Calculated properties

PBEsol on HSE06 geometries gives aluminum-site gallium complexed with aluminum-site calcium in aluminum nitride (AlN) (charge +1, spin 1, about C1 symmetry, nucleus: Al with 4 N at 1.86 to 1.91 Å, 5.27 Å from the atom with the most spin) an e²qQ/h of ²⁷Al of 4.97 MHz and an integrated spin magnetization in the atom's Voronoi volume of -0.001 electrons.